Q: What does HSE06 ΔSCF on r²SCAN+rVV10 geometries give for a surface Hf atom (bonded to 6 O, and to N of the adsorbate; 3.1 Å below the adsorbate-free surface's top heavy atom) beside intact adsorbed benzotriazole on amorphous HfO2 with 6.7 OH per nm² (coverage 0.84 per nm²) (remark: its lab check passed, but had no case like this; one small patch, and a learned potential made the glass; less sure for a transition metal in a compound)?
A: The binding energy offset of the hafnium 4f7/2 photoemission peak from the substrate's own peak is 0.34 eV.

Q: What does PBEsol ΔSCF on HSE06 geometries give for the mean line of the regular O atoms inside the amorphous SiO2 in a stack of SiO2 on Si(001) under 1.5% biaxial compression (remark: one small model of the interface)?
A: The O 1s core-level binding energy referenced to the Si VBM, calibrated against one measured line is 532.91 eV.

Q: What does HSE06 give for 3.12 cat.% Ge-doped tetragonal Hf$_{0.5}$Zr$_{0.5}$O$_{2}$ (P42/nmc) with 3.12% uncompensated O vacancies per O site (0 GPa, Zr$_{16}$Hf$_{15}$GeO$_{62}$ quasirandom supercell, single configuration) (remark: not checked against measurements; the tetragonal cell is distorted, and is tetragonal only on average)?
A: The average ion-clamped dielectric constant ε$_{∞}$ is 4.88.

Q: What does rev-vdW-DF2 give for SiHCH$_{3}$* → CH$_{3}$* + SiH* on the Si-terminated (10$\bar{1}$1) surface of hexagonal MoSi$_{2}$?
A: The C-Si bond length in the transition state (breaking bond) is 2.20 angstrom, the abs(ν$_{imag}$) at the TS, rigid slab is 220 cm-1, the net charge on the adsorbate at the saddle point (Bader partitioning) is -0.22 e and the ΔE$_{ZPE}$‡ for the forward reaction is 0.00 eV.

Task: estimate the transition-state theory on optB88-vdW//r²SCAN+rVV10 result for the reaction [C2H3O2]* + WF6 → F* + [C2H3O2]WF5* at a full inhibitor layer of acetic acid (bound by AcOH + OH* → C2H3O2* + H2O; 5.4 per nm²) on amorphous Al2O3 with 7.2 OH per nm² (1.11 nm² cell, gas at 10 Pa) (remark: not checked against measurements; an unconfirmed saddle; one patch of a glass that a learned potential made; other bonds change too; the reference layer relaxed to a lower form; the slab has a lower form; with estimated vibrations).
Answer: Arrhenius activation energy at 400 °C, relative to the adsorbed state 1.37 eV, log10 of the rate constant from the adsorbed state in s⁻¹ at 400 °C 3.0, common logarithm of the rate coefficient for the reverse process (per second) at 400 °C 7.0 and log10 of the site-normalised forward rate (s⁻¹) at 400 °C, reverse step neglected -8.1

Q: What does r²SCAN+rVV10//rev-vdW-DF2 give for H transfer from EtCp* to the Ir(111) surface to form cyclo[C(CHCH$_{3}$)CHCHCHCH]* and H* (remark: the same calculation in rev-vdW-DF2 missed its lab check)?
A: The activation energy from the adsorbed reactant is 0.35 eV.

Q: What does ωB97M-V//ωB97X-D3(BJ) give for the gas-phase ion-pair formation e⁻ + GaHMe2 → GaMe2⁺ + H⁻ + e⁻ (remark: not checked against measurements)?
A: The thermochemical reaction threshold ΔE(0 K) is 8.54 eV.

Task: estimate the optB88-vdW//r²SCAN+rVV10 result for the reaction Ru(dmbd)(CO)3 → C9H9O3Ru* + H* (by C-H scission; Ru(dmbd)(CO)3 = tricarbonyl(2,3-dimethylbutadiene)ruthenium) at a full inhibitor layer of pyridine (bound by pyridine → pyridine*; 2.5 per nm²) on pristine Ru(0001) (1.57 nm² supercell) (remark: not checked against measurements).
Answer: transition-state level, with the zero of energy at the separated reactants 1.41 eV, reaction barrier from the adsorbed state 2.25 eV, ΔE$_{TS}$, inhibited minus uninhibited surface, each at its best site 4.28 eV and ΔE$_{rxn}$ (separated reactants → adsorbed products) 0.81 eV

Task: estimate the r2SCAN result for substitutional F on the O site in amorphous Ga-Zn-O (Ga:Zn = 1:5) (O site originally coordinated by Ga (1.87 Å) and three Zn (2.02, 2.03, 2.12 Å), E$_{F}$ at the CBM, referenced to ½F$_{2}$ and ½O$_{2}$) (remark: a learned potential made the glass; not checked against measurements; one site in one model; the ion has left its site, so it's more like an interstitial near a neutral vacancy).
Answer: formation energy in charge state -1 0.51 eV

Task: estimate the PBEsol result for rutile TiO2 with 1 Mg for Ti and 1 O vacancy in 8 formula units (lowest arrangement found, (110) film clamped to the lattice of RuO2, space group P1) (remark: not checked against measurements; for one orientation of the dopants).
Answer: computed bandgap energy 2.17 eV

Q: What does r2SCAN give for TiSi$_{2}$ (space group Fddd, no. 70) (C54 crystal, b axis shortest and c longest, stretched parallel to [001], all but the axial stress relaxed) (remark: not checked against measurements; in r2SCAN an instability sets in before the peak)?
A: The nominal tensile strain at the stress maximum is 22.5 %.

Q: What does r²SCAN-D4//rev-vdW-DF2 give for solid Cu(C7H10F6NO)2 (C7H10F6NO has SMILES CNC(C)CC([O-])(C(F)(F)F)C(F)(F)F) (P2/c molecular crystal with 2 formula units in the primitive unit cell) (remark: the same calculation in rev-vdW-DF2 missed its lab check on differences between like compounds)?
A: The E$_{sub}$ (no ZPE or thermal corrections) is 115.1 kJ mol⁻¹, the sublimation enthalpy ΔH$_{sub}$ at 298 K is 109.3 kJ mol⁻¹ and the DFT-D4 dispersion term in the electronic sublimation energy is 64.8 kJ mol⁻¹.

Q: What does TASK on r²SCAN geometries give for heavily Zn-doped GaN (P6₃mc) at a doping level of 6.1×10²⁰ cm⁻³ (1.39% of Ga replaced) (periodic dopants in the neutral charge state, lattice vectors of the r2SCAN-relaxed undoped host, spin-orbit effects omitted) (remark: the same calculation in HSE06 missed its lab check)?
A: The computed doping-induced band gap change between the host-like band edges is -0.069 eV.

Q: What does r2SCAN give for an O vacancy near the interface of SiO$_{2}$ on the polar faces of GaN (SiO$_{2}$/GaN interface #2 (N-polar, (000$\bar{1}$)), 4.8 Å on the amorphous SiO$_{2}$ side, bonded to 2 Si) (remark: one site in one model; a nearby site is lower; a lower state of another sort isn't counted; the same calculation in HSE06 missed its lab check)?
A: The ε(+2/0) − E$_{VBM}$, GaN is 0.63 eV.

Task: estimate the PBEsol (partly with r²SCAN force constants) + T-matrix and Boltzmann transport result for hafnium replacing carbon in 4H-SiC (4H crystal, +2 charged defects at 1E20 cm^-3, Hf relaxes away from the C h-site, interstitial-like with an adjacent vacancy, no scattering by free electrons or holes, direction-averaged) (remark: the same calculation in r2SCAN missed its lab check on dopants that give free carriers; the defect's scattering is probably a little low; from a small supercell, whose images affect the defect strongly).
Answer: lattice contribution to the thermal conductivity at 200 K 125 W/m-K, lattice contribution to the thermal conductivity at 400 K 71.4 W/m-K and lattice contribution to the thermal conductivity at 600 K 54.5 W/m-K

Q: What does PBE0-D3(BJ)/SMD//B3LYP-D4 with 12 explicit outer waters give for the aqueous half-reaction [MoOCl2(OH)2(H2O)]⁻ + H⁺ + e⁻ ⇌ [MoCl2(OH)3(H2O)]⁻ (remark: the method's mean absolute error on like measurements is 0.19 V)?
A: The standard reduction potential E° versus the standard hydrogen electrode is 0.02 V.

Q: What does r²SCAN+rVV10 give for the reaction Si-O + H2O → Si-OH + H-O of one molecule with one Si-O bond in amorphous SiO2 of low density (at one 1.63 Å bond picked as typical, with the attacked Si bonded to 4 O, and the leaving O to 2 Si at an angle of 127° to the bond, in the product) (remark: the glass is a bond-switching model; other bonds change too)?
A: The distance between the attacked Si and the leaving O is 3.69 angstrom, the r(Si_attacked–O_molecule) is 1.66 angstrom, the internuclear distance r from the transferred H to the O of the attacking molecule is 3.21 angstrom and the internuclear distance r from the migrating H to the leaving-group O is 0.97 angstrom.

Q: What does HSE06 give for interstitial cobalt in monoclinic ZrO$_{2}$?
A: The shortest Co–O bond length, q = +3 is 1.81 angstrom, the shortest Co–O bond length, q = +2 is 1.87 angstrom, the shortest Co–O bond length, q = +1 is 1.99 angstrom, the shortest Co–O bond length, q = 0 is 1.92 angstrom and the shortest Co–O bond length, q = -1 is 1.87 angstrom.

Task: estimate the B2GP-PLYP-D3(BJ)//ωB97X-D3(BJ) result for the gas-phase dissociative electron attachment e⁻ + ReO3Br → ReO3 + Br⁻ (remark: not checked against measurements).
Answer: thermochemical reaction threshold ΔE(0 K) 0.60 eV

Task: estimate the rev-vdW-DF2 result for solid Si2H6O (SMILES [SiH3]O[SiH3]) (molecular P212121 phase with a 4-formula-unit primitive cell) (remark: this method missed its lab check on differences between like compounds).
Answer: change in zero-point vibrational energy (ZPVE) upon sublimation -5.0 kJ mol⁻¹

Q: What does PBE0-D3(BJ)//ωB97X-D3(BJ) give for the gas-phase dissociative ionization e⁻ + TaO(OMe) → TaO + OCH3⁺ (rearranged) + 2 e⁻ (remark: not checked against measurements)?
A: The thermochemical reaction threshold ΔE(0 K) is 11.94 eV.

Q: What does PBEsol ΔSCF on HSE06 geometries give for an O atom (bonded to 2 Si at 1.63 to 1.67 Å with an angle of 127°; 3.2 Å from the defect's centre; 0.9 Å into the amorphous SiO2 from the interface) at a Si dangling bond (backed by two Si and one Ge) (charge 0; spin moment 1 μB; 0.9 Å into the Si0.75Ge0.25 from the interface) in a stack of SiO2 on Si0.75Ge0.25(110) strained to Si (remark: atoms' shifts narrowly missed their lab check; one small model of the interface; the mean of any spin-split line)?
A: The ΔBE (O 1s, same atom, with defect minus without) is -0.03 eV.

Q: What does DD-PBE0 on HSE06 geometries give for interstitial hydrogen neighboring interstitial hydrogen in rutile TiO$_{2}$ (space group P4$_{2}$/mnm, no. 136) (charge +1, spin 1/2, about C1 symmetry, nucleus: O with 3 Ti at 1.87 to 2.03 Å, 2.03 Å from the atom with the most spin) (remark: this charge is never the stable one)?
A: The isotropic hyperfine parameter a for ¹⁷O is 5.36 MHz, the ¹⁷O axial hyperfine parameter b with A∥ = a + 2b is -2.58 MHz and the atomic spin population (Voronoi partitioning) is 0.013 electrons.

Task: estimate the r2SCAN result for an H atom (neighbours Zn at 1.73 Å (which has 3 O), Zn at 1.96 Å (4 O); nearest O at 2.28 and 2.52 Å) at interstitial H (charge 0; as H on metal; nearest metals Zn at 1.7 Å, Zn at 2.0 Å, Ga at 2.6 Å, Ga at 3.3 Å and In at 3.3 Å) in non-crystalline In–Ga–Zn oxide with [In]:[Ga]:[Zn] = 1:1:2 (remark: a learned potential made the glass; the structure isn't a minimum in HSE06; this form is never the stable one in HSE06).
Answer: ¹H isotropic hyperfine coupling constant 755 MHz, smallest-magnitude principal value of the ¹H hyperfine tensor 753 MHz, ¹H HFCC (intermediate-magnitude principal component) 754 MHz and largest-magnitude principal value of the ¹H hyperfine tensor 757 MHz

Task: estimate the scalar-relativistic ωB97M-V result for a free pair of neutral antimony and iodine atoms (lowest-energy electronic solution found, classical scattering integral over the repulsive part of the pair potential, energy as E$_{CM}$) (remark: not checked against measurements).
Answer: diffusion cross section at 100 eV 6.00 Å², diffusion cross section at 300 eV 3.80 Å², diffusion cross section at 1000 eV 2.15 Å² and diffusion cross section at 3000 eV 1.14 Å²

Q: What does LC-ωPBE-D3(BJ)/SMD//B3LYP-D4 give for the Si-Si bond-breaking attack of H$_{2}$F$_{3}$⁻(aq) on the SiH(SiH$_{3}$)$_{2}$-SiH$_{3}$ cluster model of silicon (3 additional explicit water molecules, 1 M etchant, direct pathway without an adduct, not the lowest path found) (remark: this method missed its lab check)?
A: The Gibbs free energy barrier at 25 °C (largest rise from the reactants or any preceding minimum) is 129.3 kJ mol⁻¹.

Task: estimate the r²SCAN on r²SCAN+rVV10 geometries result for a surface Al atom (bonded to 9 Al, and to Hf of the adsorbate; 0.1 Å below the adsorbate-free surface's top heavy atom; one of 3 alike) beside the adsorbed product of the step Hf(NMe2)4 → Hf(NMe2)3* + NMe2* on bare Al(111) surface (areal coverage of 0.91 per square nanometer) (remark: the product may have lower forms).
Answer: Q$_{Bader}$ of Al (ground state) -0.19 e, atoms-in-molecules (AIM) charge on Al with the core vacancy present and its charge counted -1.64 e and initial-state ΔBE(Al 2p3/2) range across like atoms (max − min) 0.32 eV

Task: estimate the HISS + one-dimensional multiphonon theory with HSE06 coupling result for substitutional sulfur neighboring interstitial chlorine in diamond cubic Si (space group Fd$\bar{3}$m, no. 227) (net magnetization 0 μB (q = +1), 1 μB (q = 0)) (remark: it has rearranged away from the named sites; one vibration describes it poorly; from an extrapolated curve; such values missed their lab check badly, and real capture can be far faster).
Answer: direct multiphonon-emission cross section for conduction-band electron capture at 300 K, q = +1 9e-14 cm²

Task: estimate the RPBE//r²SCAN+rVV10 result for the etch step *NiCl + *Cl → NiCl2(g) (the Ni is an adatom, and takes Cl from the terrace) on Cl-covered NiAl(110) (1.1 Cl/nm² on the terrace) (0.92 nm² surface cell) (remark: not checked against measurements; the saddle may be that of another motion).
Answer: energy barrier -0.04 eV

Q: What does LDA on r²SCAN+rVV10 geometries give for the (10$\bar{1}$0) 180° domain wall in wurtzite GaN ((10-10) inversion domain boundary, IDB* structure, ε$_{xx}$ = ε$_{yy}$ = +4% with z ∥ c) (remark: not checked against measurements)?
A: The domain wall formation energy (DWE) is 270.9 mJ/m² and the E$_{a}$ for one-step motion of the whole domain wall, per unit area is 418.9 mJ/m².

Q: What does ωB97M-V/SMD//B3LYP-D4 with no outer waters give for [Cd(H$_{3}$SiO$_{4}$)(H$_{2}$O)$_{5}$]⁺ in aqueous solution (octahedral, singlet, ligand bound by 1 O, protonated at O ×3; ligand, in any protonation state: silicate)?
A: The IAO charge on Cd is 1.59 e, the sum of IAO partial charges over the atoms of the H$_{3}$SiO$_{4}$ ligand is -0.77 e, the mean IAO charge of the aqua ligands is 0.04 e and the highest IAO charge on any H atom is 0.431 e.

Task: estimate the LAK on r²SCAN geometries result for an O atom (bonded to 2 In, 1 Ga and 1 Zn at 1.85 to 2.41 Å) in non-crystalline In–Ga–Zn oxide with [In]:[Ga]:[Zn] = 1:3:2 (defect-free, melt-quenched sample 5) (remark: such values missed their lab check; a learned potential made the glass).
Answer: C_Q(¹⁷O) 2.47 MHz